DFT results

compound, symmetry, case, method, remark, "activation energy of diffusion with equilibrium vacancies, Ru-rich [eV]", "activation energy of diffusion with equilibrium vacancies, Ti-rich [eV]"
cubic RuTi, Pm-3m, "Au diffusing by the vacancy mechanism, on Ti's site, paired with a vacancy of Ti, rich limits set by the pure elements or spontaneous vacancies, ignoring other compounds", optB86b-vdW on r2SCAN geometries, the same calculation in r2SCAN missed its lab check; may not be converged with the cell's size; an upper bound; diffusion in real samples may be far faster, 4.84, 6.37